Computed values

According to PBEsol, B₃AlNAsP₂ (space group Pm) has an incompressibility of 153 GPa. According to r2SCAN, FrAgSnCl₄F₂ (space group C2) has an incompressibility of 12 GPa. According to SevenNet-l3i5+D3(BJ) (machine-learned potential), CdMg₃Zn₂Te₆ (space group Cm) has an incompressibility of 42 GPa. According to PET-MAD-S 1.6 (machine-learned potential), Sc₅Cu₄Al (space group P4/mmm) has an incompressibility of 82 GPa. According to PBEsol, Mg2CdN2 (space group I4/mmm) has an incompressibility of 109 GPa. According to MACE-MPA-0 (machine-learned potential), TaPt (space group P4/nmm) has an incompressibility of 222 GPa. According to HSE06, VCd₃Ga₃ (space group R3̄m) has an incompressibility of 83 GPa. According to PBEsol, MgHg₂STeSe (space group P1) has an incompressibility of 48 GPa.